Calculated properties

VWMn₂ (space group No. 123) by r²SCAN → abs(m_spin) on V (SOC) 1.80 μB, abs(m_spin) on W (SOC) 0.60 μB, abs(m_spin) on Mn (SOC) 2.41 μB, total spin mag. moment incl. SO coupling 1.75 μB per formula unit
Mg₂Ni₃Sn₂ (space group No. 160) by r²SCAN → formation energy per atom -0.28 eV/atom
chromium arsenate (space group No. 65) by r²SCAN+U → Neel temperature 50 K, magnetic ordering temperature in the mean-field approximation 165 K, Curie–Weiss temperature -194 K, spin wave (SW) bandwidth W_SW 28 meV, maximum spin wave speed c_max 12 km s⁻¹
Mg30NiMnO32 (space group P4/mmm) by r²SCAN+U → electron effective mass in the ab plane 44 m₀, electron effective mass along c 25 m₀